Simulation summary

- bare copper(111), reaction SiH3(NSi2H6) → SiH3* + NSi2H6* at a full inhibitor layer of butanethiol (bound by BuSH → C4H9S* + ½ H2; 6.1 per nm²), less one molecule per cell,, 1.48 nm² slab cell, gas phase at 10 Pa: transition-state theory on r2SCAN+rVV10 (remark: not checked against measurements; from a constrained structure, not a true saddle; the inhibitors move aside, over an unknown barrier; with estimated vibrations) log10 A (s⁻¹), reaction from the adsorbed state, 250 °C 10.0, log10[k(250 °C)/s⁻¹] for the adsorbed precursor state reacting -9.4